Computed values

r2SCAN meta-GGA run on rhombohedral NiTh₅N₄ (R3m, no. 160) finished: magnetic moment per atom = 0.00 μ_B/atom
r2SCAN meta-GGA run on hexagonal TiCu₃Si₃ (P6/mmm, no. 191) finished: magnetic moment per atom = 0.00 μ_B/atom